Computed values

Crystal, Space group, System, Functional, Result
Ni₆In₂C, Fm-3m, "neutral In vacancy defect, pure-element reservoirs, 36-atom supercell", r2SCAN, ΔEf 2.03 eV
Pd₂Cu, I4/mmm, -, r2SCAN, electronic density of states near the Fermi level (within about 0.2 eV) 1.119 states/eV per atom; average band velocity magnitude at EF 3.259 10⁵ m/s